ionizing collision of an electron with a free HNO molecule producing NO + H⁺ + 2e | PBE0-D3(BJ)//ωB97X-D3(BJ) (remark: not checked against measurements) | thermodynamic threshold energy at 0 K: 15.51 eV
gas-phase dissociative ionization e⁻ + MoCpBr → MoBr + Cp⁺ + 2 e⁻ | B2GP-PLYP-D3(BJ)//ωB97X-D3(BJ) (remark: not checked against measurements) | thermodynamic threshold energy at 0 K: 12.26 eV
the gas-phase dissociative ionization e⁻ + Ti(NH3) → Ti⁺ + NH3 + 2 e⁻ | PBE0-D3(BJ)//ωB97X-D3(BJ) (remark: not checked against measurements) | thermodynamic threshold energy at 0 K: 7.20 eV
the gas-phase dissociative ionization e⁻ + SiCl3(NH2) → SiCl3⁺ + NH2 + 2 e⁻ | r2SCAN-D4//ωB97X-D3(BJ) (remark: not checked against measurements) | thermodynamic threshold energy at 0 K: 12.34 eV
ionizing collision of an electron with a free CHF2Cl molecule producing CHF2 + Cl⁺ + 2e | ωB97M-V//ωB97X-D3(BJ) | thermodynamic threshold energy at 0 K: 16.70 eV
gas-phase DEA channel SnF2(OH)2 + e⁻ → SnF2(OH)⁻ + OH | PBE0-D3(BJ)//ωB97X-D3(BJ) (remark: not checked against measurements) | thermodynamic threshold energy at 0 K: -0.09 eV
gas-phase EI fragmentation SiH3(NC4H8) + e⁻ → [SiH2(NC4H8)]⁺ + H + 2e⁻, ligand: pyrrolidino | B2GP-PLYP-D3(BJ)//ωB97X-D3(BJ) (remark: not checked against measurements) | thermodynamic threshold energy at 0 K: 9.75 eV
electron ionization of gaseous SiCl2(SH) with neutral loss of SiCl2 to leave SH⁺ and 2 free electrons | r2SCAN-D4//ωB97X-D3(BJ) (remark: not checked against measurements) | thermodynamic threshold energy at 0 K: 12.64 eV